## Pt2Sn3 (P63/mmc), Pb substituting for Pt, 25% Pb
DFT-PBEsol results
DOS near EF (about ±0.4 eV): 0.401 states/eV per atom

## Ta2PtAl3 (P63/mmc)
PET-OMat-S (machine-learned potential) results
bulk elastic modulus: 174 GPa

## SrCaAuSi3 (#69), neutral Sr-on-Ca antisite (Sr_Ca), 24-atom cell
r2SCAN+SOC results
DOS near EF (about ±0.4 eV): 0.198 states/eV per atom

## W3Cr (#225), Ni replacing Cr (Ni_Cr), 1 in 8
DFT-r2SCAN results
unit cell dimension a: 6.199 Å
average nearest-neighbor distance at the 8-coordinate dopant site: 2.706 Å
per-atom volume change ΔV/V0: -0.103 %

## (110)-oriented LaRhGe surface (#12), 8.2 Å film
DFT-PBEsol results
specific surface energy: 1.49 J/m²

## In3Se2S2 (C2/m), (010) surface, 7.7 Å film
PET-OMat-S (machine-learned potential) results
specific surface energy: 0.13 J/m²

## NiPdZn10 (#44)
SevenNet-l3i5 (machine-learned potential) results
shear modulus (VRH average): 17.77 GPa
Young's modulus (Voigt–Reuss–Hill average): 50.33 GPa
maximum zone-centre vibrational frequency of the computational cell: 203.5 1/cm
enthalpy of mixing ΔH_mix from the P-62m end members PdZn5 and NiZn5: 2.841 meV/atom
ν_VRH: 0.416
polycrystalline longitudinal elastic wave velocity vl: 3.937 km s⁻¹

## (100)-oriented Fe3Pt4Ni2 surface (#12), 7.8 Å film
DFT-PBEsol results
remark: doubtful
spin polarization near the Fermi level: -47.07 %